Calculated properties

r2SCAN+rVV10 run on Nb2BiO7 in Cc finished: theoretical density = 6.73 g/cm3, decomposition energy (negative if stable) = 53 meV per atom, cohesive energy = 5.99 eV/atom
r2SCAN run on Zr2GeN4 in Pmma finished: total magnetic moment per atom = 0.00 Bohr magnetons per atom
r2SCAN+rVV10 run on Bi2Ba3 in Pnma finished: atomic volume = 45.4 Å³ per atom
r2SCAN run on ordered Be3As0.5P1.5 in P-3m1 finished: atomic volume = 13.9 Å³ per atom
r2SCAN run on SnHgRb2 in Cmcm finished: atomic volume = 41.9 Å³ per atom
r2SCAN run on Fr4RbAu5 in I4/m finished: total magnetic moment per atom = 0.00 Bohr magnetons per atom
derived from the RPA on formation and cohesion (on r2SCAN's orbitals) run on Sc3Se4 in Cmmm finished: RPA heat of formation per unit mass = 2.852 kJ/g
r2SCAN run on Nb4RuBa3LiO15 in Pmc21, (111) surface finished: γ_surf = 1.04 J m⁻²
HSE06 run on YNaGe in P63/mmc finished: calculated band-gap energy = 0.00 eV
r2SCAN run on SmN in Fm-3m, (100) surface finished: γ_surf = 0.97 J m⁻²
a learned potential, on a structure that the potential relaxed and DFT didn't run on MoVO5F in Pm finished: volume after relaxation with a machine-learning interatomic potential instead of DFT = 12.15 Å³ per atom, MLIP formation energy (MLIP-relaxed structure, no DFT relaxation) = -2.202 eV/atom, MLIP energy above competing phases (MLIP-relaxed structure, no DFT relaxation) = 20 meV per atom
r2SCAN+U run on LaNi2NO5 in P1 finished: calculated minimum direct energy gap = 0.21 eV
r2SCAN+rVV10 run on SnCd4As4 in P-43m finished: bulk elastic modulus = 54 GPa
r2SCAN run on ZrSc2Y2P3 in P21/c finished: E_f = -1.32 eV/atom
r2SCAN run on Cu2V3 in I4/mmm finished: atomic volume = 12.8 Å³ per atom
r2SCAN+U run on MnVO4 in I41md finished: atomic volume = 9.6 Å³ per atom
r2SCAN+U run on MoFeO4 in P21212 finished: E_f = -1.83 eV/atom [expt.: MoFeO4 (phase not stated): formation enthalpy = -1075 kJ/mol (298 K)]
r2SCAN+D4 run on La2I3Br2 in P21/m finished: atomic volume = 37.0 Å³ per atom
PBEsol+DMFT at 600 K with a fixed double counting, paramagnetic run on NbFeB in P-62m finished: band gap of the paramagnetic state from DMFT = 0.0 eV, DFT+DMFT mass enhancement factor = 1.63, Sommerfeld coefficient γ per formula unit from DMFT = 7.1 mJ/(mol K²), max. local √⟨m_z²⟩ (DMFT) = 1.81 μB, largest PM-state long-lived site magnetic moment along one axis calculated with DMFT = 0.51 μB
r2SCAN run on ScLa3O6 in R-3 finished: E_f = -3.71 eV/atom
r2SCAN run on NaCuCoSe2 in P3m1 finished: theoretical density = 5.11 g/cm3, decomposition energy (negative if stable) = 11 meV per atom, cohesive energy = 3.53 eV/atom
r2SCAN+rVV10 run on Sc3BSe6 in P1 finished: atomic volume = 23.1 Å³ per atom
r2SCAN+U run on TiNi3O5 in R-3m finished: theoretical density = 5.53 g/cm3, decomposition energy (negative if stable) = 15 meV per atom
r2SCAN run on SnInNb2 in Pm finished: atomic volume = 21.6 Å³ per atom